First-principles data

When the band of the rock of CH3 bonded to N (mixed with the N-C stretch of CH3 bonded to N; antisymmetric deformation of CH3 bonded to N; the highest in wavenumber of 3 such; one mode per cell) at the reacting site after the step O-Hf(C5H5)(NMe2)2* → O-HfH(C5H5)(NMe2)* + MeN=CH2 (earlier: HfCp(NMe2)3 binds at O-H and loses NMe2 as HNMe2) on OH-terminated α-cristobalite SiO$_{2}$(101) with 4.9 single Si-OH groups per nm² (slab model with a cell area of 1.6 nm²) is calculated with r2SCAN+rVV10 (remark: not checked against measurements; the product may have lower forms), the infrared intensity (per cell, field normal to the surface) is 7.1 km/mol.